Relaxed structures from a DFT study of these cases:
- interstitial C in AuAl2 (Fm-3m)
- C on Al's site in AuAl2 (Fm-3m)
- C on Au's site in AuAl2 (Fm-3m)
- C at a vacancy of Au near Au on Al's site in AuAl2 (Fm-3m)

They can include metastable forms and reference structures, such as a clean host or a free molecule. Learned potentials proposed many of the starting structures, and made any amorphous part.

A periodic cell (Al127Au64C), relaxed in r2SCAN:
192
Lattice="0 12.0247 12.0247 12.0247 0 12.0247 12.0247 12.0247 0" pbc="T T T"
Au 1.176 0.92 0.92
Al 10.534 10.641 1.404
Al 4.506 4.504 1.515
Al 7.514 7.519 1.493
Au 0.001 2.947 2.947
Au 12.002 9.083 2.932
Au 6.019 3.01 3.01
Au 6.009 9.015 3.004
Al 4.506 1.515 4.504
Al 1.488 4.484 4.484
Al 4.509 4.513 4.513
Al 7.522 4.514 4.514
Al 4.507 7.513 4.514
Al 7.517 7.516 4.505
Al 10.536 7.537 4.484
Al 7.507 10.522 4.511
Al 10.515 10.528 4.502
Al 13.517 10.531 4.509
Al 10.533 13.503 4.487
Al 13.527 13.518 4.482
Au 0.002 6.016 6.016
Au 6.015 6.012 6.012
Au 12.019 6.011 6.011
Au 3 9.015 6.014
Au 9.023 9.018 6.007
Au 15.021 9.019 6
Au 12.024 12.02 6.009
Au 9.038 15.028 5.993
Au 15.022 15.033 6.01
Al 7.514 1.493 7.519
Al 4.507 4.514 7.513
Al 7.517 4.505 7.516
Al 10.536 4.484 7.537
Al 1.483 7.544 7.544
Al 4.507 7.515 7.515
Al 7.519 7.511 7.511
Al 10.523 7.511 7.511
Al 13.525 7.51 7.51
Al 4.507 10.517 7.521
Al 7.519 10.523 7.51
Al 10.523 10.519 7.512
Al 13.524 10.52 7.514
Al 16.53 10.517 7.51
Al 7.524 13.528 7.507
Al 10.528 13.525 7.511
Al 13.523 13.524 7.505
Al 16.53 13.526 7.509
Al 10.527 16.537 7.515
Al 13.525 16.536 7.513
Au 6.009 3.004 9.015
Au 3 6.014 9.015
Au 9.023 6.007 9.018
Au 15.021 6 9.019
Au 6.023 9.013 9.013
Au 12.025 9.016 9.016
Au 18.033 9.018 9.018
Au 3.003 12.023 9.03
Au 9.022 12.024 9.016
Au 15.029 12.022 9.015
Au 21.053 12.021 9.037
Au 6.025 15.038 9.011
Au 12.026 15.029 9.016
Au 9.028 18.047 9.018
Au 12.002 2.932 9.083
Au 0 9.101 9.101
Al 7.507 4.511 10.522
Al 10.515 4.502 10.528
Al 13.517 4.509 10.531
Al 4.507 7.521 10.517
Al 7.519 7.51 10.523
Al 10.523 7.512 10.519
Al 13.524 7.514 10.52
Al 16.53 7.51 10.517
Al 1.563 10.546 10.546
Al 4.542 10.519 10.519
Al 7.523 10.518 10.518
Al 10.525 10.521 10.521
Al 13.525 10.52 10.52
Al 16.531 10.521 10.521
Al 19.538 10.523 10.523
Al 4.547 13.53 10.522
Al 7.525 13.531 10.518
Al 10.524 13.526 10.52
Al 13.526 13.526 10.519
Al 16.532 13.527 10.52
Al 19.534 13.525 10.522
Al 7.524 16.54 10.519
Al 10.526 16.537 10.52
Al 13.526 16.534 10.52
Al 16.53 16.536 10.52
Al 13.53 19.529 10.526
Al 10.52 19.552 10.532
Al 10.534 1.404 10.641
Au 12.024 6.009 12.02
Au 3.003 9.03 12.023
Au 9.022 9.016 12.024
Au 15.029 9.015 12.022
Au 21.053 9.037 12.021
Au 6.022 12.026 12.026
Au 12.023 12.024 12.024
Au 18.031 12.022 12.022
Au 3.024 15.035 12.035
Au 9.023 15.032 12.023
Au 15.029 15.03 12.023
Au 21.035 15.029 12.024
Au 6.005 18.029 12.022
Au 12.023 18.042 12.022
Au 18.027 18.044 12.025
C 23.233 12.055 12.055
Al 22.548 13.446 13.446
Al 10.533 4.487 13.503
Al 13.527 4.482 13.518
Al 7.524 7.507 13.528
Al 10.528 7.511 13.525
Al 13.523 7.505 13.524
Al 16.53 7.509 13.526
Al 4.547 10.522 13.53
Al 7.525 10.518 13.531
Al 10.524 10.52 13.526
Al 13.526 10.519 13.526
Al 16.532 10.52 13.527
Al 19.534 10.522 13.525
Al 4.493 13.527 13.527
Al 7.517 13.53 13.53
Al 10.522 13.526 13.526
Al 13.525 13.527 13.527
Al 16.532 13.526 13.526
Al 19.527 13.526 13.526
Al 7.516 16.535 13.523
Al 10.524 16.537 13.526
Al 13.524 16.533 13.527
Al 16.528 16.539 13.529
Al 19.532 16.536 13.526
Al 10.513 19.545 13.513
Al 13.521 19.53 13.521
Al 16.531 19.544 13.532
Al 13.616 22.512 13.575
Au 9.038 5.993 15.028
Au 15.022 6.01 15.033
Au 6.025 9.011 15.038
Au 12.026 9.016 15.029
Au 3.024 12.035 15.035
Au 9.023 12.023 15.032
Au 15.029 12.023 15.03
Au 21.035 12.024 15.029
Au 12.023 15.031 15.031
Au 18.03 15.032 15.032
Au 9.02 18.039 15.026
Au 15.021 18.042 15.033
Al 10.527 7.515 16.537
Al 13.525 7.513 16.536
Al 7.524 10.519 16.54
Al 10.526 10.52 16.537
Al 13.526 10.52 16.534
Al 16.53 10.52 16.536
Al 7.516 13.523 16.535
Al 10.524 13.526 16.537
Al 13.524 13.527 16.533
Al 16.528 13.529 16.539
Al 19.532 13.526 16.536
Al 10.521 16.535 16.535
Al 13.523 16.536 16.536
Al 16.527 16.538 16.538
Al 19.537 16.531 16.531
Al 22.573 16.52 16.52
Al 16.531 19.537 16.532
Al 19.553 19.532 16.535
Al 13.497 19.559 16.51
Al 16.535 22.544 16.528
Au 9.028 9.018 18.047
Au 6.005 12.022 18.029
Au 12.023 12.022 18.042
Au 18.027 12.025 18.044
Au 9.02 15.026 18.039
Au 15.021 15.033 18.042
Au 18.04 18.037 18.037
Al 13.53 10.526 19.529
Al 10.513 13.513 19.545
Al 13.521 13.521 19.53
Al 16.531 13.532 19.544
Al 16.531 16.532 19.537
Al 19.553 16.535 19.532
Al 16.526 19.535 19.535
Al 19.54 19.541 19.541
Al 19.54 22.553 19.542
Al 10.52 10.532 19.552
Al 13.497 16.51 19.559
Al 22.574 19.571 19.571
Al 13.616 13.575 22.512
Al 16.535 16.528 22.544
Al 19.54 19.542 22.553
Al 22.602 22.671 22.671
